Calculated properties

HSE06 run on MgMo0.25W0.75O4 in P2/c, disordered solid solution finished: conduction band edge near k = (0, 0.34, 0) relative to the VBM = 4.49 eV, Eg to the CB edge at Γ = 4.61 eV, conduction band edge near k = (0.26, 0.36, −0.25) relative to the VBM = 4.64 eV, conduction band edge near k = (0.4, 0.29, 0.11) relative to the VBM = 4.66 eV, conduction band edge near k = (0.5, 0.44, 0) relative to the VBM = 4.67 eV
r²SCAN with HSE06 band edges run on monoclinic YP5 in P21/m, vacant P site (Va_P), Wyckoff position 4f (0.29, 0.53, 0.4), growth conditions most favorable for the defect finished: energy of formation for net charge +1 with the electron chemical potential at the VBM = 0.95 eV, energy of formation for net charge 0 with the electron chemical potential at the VBM = 1.62 eV, energy of formation for net charge -1 with the electron chemical potential at the VBM = 2.78 eV
r2SCAN run on m-ZrO2, Ge atom occupying a Zr lattice site complexed with a Ta atom occupying a Zr lattice site (Ge_Zr–Ta_Zr) (remark: some electrons of Ge_Zr–Ta_Zr(-2) may be the host's own) finished: E(-1/-2) - E_VBM = 4.20 eV
r2SCAN run on hexagonal Mg2AuAl in P63/mmc, (10-10) surface, top layer Mg2Au, then Mg2Au finished: vacuum work function = 3.71 eV
r²SCAN+rVV10 with HSE06 band edges run on Cs2LiScCl6 in R-3m, interstitial Li (remark: further charges may be stable) finished: E(+1/0) - E_VBM = 4.03 eV, E_CBM - E(+1/0) = 1.38 eV
HSE06 run on monoclinic Hf3O3N2 in Cm, native Hf interstitial (Hf_i) finished: E(+1/0) - E_VBM = 3.40 eV, E_CBM - E(+1/0) = 1.15 eV, E(0/-1) - E_VBM = 3.97 eV, E_CBM - E(0/-1) = 0.58 eV, E(-1/-2) - E_VBM = 4.06 eV, E_CBM - E(-1/-2) = 0.49 eV
r2SCAN run on RuSe2 in Pa-3, (111) surface, ending in 3 Se over Se, from the bulk band edges finished: electron affinity = 5.56 eV
r2SCAN run on CdZnSeS in P3m1, (10-10) surface, ending in ZnS over CdSe, from the bulk band edges finished: ionization potential = 6.25 eV
r2SCAN run on wurtzite GaN in P63mc, As on N's site next to O on N's site finished: binding energy for (As_N–O_N)•• from As_N• + O_N• (positive = bound) = -0.25 eV, binding energy for (As_N–O_N)• from As_N× + O_N• (positive = bound) = 0.08 eV
DD-RSH-CAM run on tetragonal PbZrO4 in I41/a, vacant O site (Va_O) (remark: further charges may be stable) finished: E(+2/0) - E_VBM = 2.44 eV, E_CBM - E(+2/0) = 1.10 eV
r2SCAN run on CaC2-type YC2, dilute Ga impurity (remark: it replaces C) finished: solution energy at the solubility limit = 2.83 eV, ΔV on adding the solute = 8.4 Å³ per solute atom, maximum binding energy between the solute and a neighbouring vacancy = 1.71 eV
r²SCAN+rVV10 run on triclinic RbHg2NpBr8 in P-1 finished: net magnetization = 0.33 μ_B/atom